Calculated properties

HSE06 hybrid DFT predicts that Co6Fe3Al2In (Immm) (-2.25% uniaxial strain along [100], other dimensions held) has a theoretical band gap of 0.00 eV.

DFT (PBEsol) gives Al2Au2SeS3 (#5) (remark: without LO-TO splitting) a highest Γ-point phonon frequency of 421 1/cm.

AM05 gives CuPtW (#107) a formation energy per atom of 0.07 eV atom⁻¹.

PET-MAD-S 1.6 (machine-learned potential) predicts that Ga3Al4As6Sb (Imm2) has a frequency of the lowest Γ-point optical mode (negative values denote imaginary frequencies) of 45.51 1/cm.